Formula	Space group	Case	Method	Computed smallest direct gap [eV]
Mg2NaRbSb2	P4mm	keeping the RbNaMg2As2 lattice	HSE06	1.752
Ag2MgSe4Si	I-42m	-	TASK	1.504
Ge3Se4O2	P1	+2.4% biaxial strain in the (010) plane, other dimensions held	HSE06	2.352
Cd2AsI	I-42d	on the lattice of Cd2AsBr	PBEsol+D3	0.952
Cd2HgTe5Zn2	R3m	-	DD-r2SCANH	1.268
Na2PtSe2	Cmc21	-	HSE06	2.432
KGeP	R3m	-	HSE06	1.770
post-perovskite calcium stannate	-	-2% axial strain in the [100] direction	HSE06	4.536